At the r²SCAN level, Co4Mn3Ge (space group R-3m) shows a net spin moment of 1.63 μ_B/atom.
According to r²SCAN, GaAg2BSe4 (space group I-4) has a net spin moment of 0.00 μ_B/atom.
According to r²SCAN, GaFeNiO4 (space group P4_122) has a net spin moment of 0.00 μ_B/atom.
According to r²SCAN, calcium hexaboride (CaB6) (space group Pm-3m) has a net spin moment of 0.00 μ_B/atom.
According to PBEsol, MgV64Si31C32 (space group P-6m2) has a net spin moment of 0.00 μ_B/atom.
At the r²SCAN level, WAu2O4 (space group P-1) shows a net spin moment of 0.00 μ_B/atom.
According to r2SCAN+D4, Tb3NS3 (space group Pnma) (remark: 4f moments left out) has a net spin moment of 0.00 μ_B/atom.
At the r2SCAN+U level, Ti2Mn3Li4O10 (space group P-1) shows a net spin moment of 0.00 μ_B/atom.
At the r²SCAN level, In3Ni2Li3 (space group R3m) shows a net spin moment of 0.00 μ_B/atom.
According to r2SCAN+rVV10, YB2C2 (space group P4/mbm) has a net spin moment of 0.00 μ_B/atom.
According to r²SCAN, V6GdGe6 (space group P6/mmm) (remark: the magnetic order is undecided) has a net spin moment of 0.53 μ_B/atom.
At the r²SCAN level, ScNdGe (space group I4/mmm) (remark: 4f moments left out) shows a net spin moment of 0.33 μ_B/atom.
According to r²SCAN, RuTh2 (space group I4/mcm) has a net spin moment of 0.00 μ_B/atom.
According to HSE06, AlZnON (space group Pmc2_1) has a net spin moment of 0.00 μ_B/atom.
At the r²SCAN level, BiPt2La4 (space group I-42d) shows a net spin moment of 0.00 μ_B/atom.
At the r²SCAN level, Nb4HfSb4 (space group I4/m) shows a net spin moment of 0.00 μ_B/atom.